DFT results

Calculations on a Zn atom (bonded to 4 O and 1 H; to 4 O without the defect; 1.84 Å from the defect) at an O vacancy holding one H (charge -1; as H on metal; the missing O was bonded to 1 In, 1 Ga and 1 Zn; nearest metals In at 1.5 Å, Ga at 1.7 Å, Zn at 1.9 Å, Zn at 3.4 Å and Zn at 3.4 Å) in low-density amorphous structure of InGaZnO4 at 5.24 grams per cubic centimetre with HSE06 on r2SCAN geometries (remark: such values missed their lab check; a learned potential made the glass; metals trap two of the electrons, and in HSE06 such forms are almost never as stable as charge +1; the sign means little, as η is near 1) yield a ⁶⁷Zn C_Q of -26.5 MHz.